Computed values

Q: What does DFT-r2SCAN give for VLiK$_2$O$_4$ in C2/m, No. 12 (T = 300 K)?
A: The κ$_{lat}$ (a axis) is 1.5 W/mK.